4H-SiC, -1.6% biaxial strain in the (0001) plane by r2SCAN → calculated smallest direct gap 3.734 eV; vs lab value: unstrained SiC (3C, F-43m): smallest direct gap 5.8 eV (X5v-X1c critical point transition, assigned with band calculation, reflectivity)